## W2CSi (#187)
DFT-PBEsol results
Debye temperature Θ_D from the average sound velocity: 516.2 K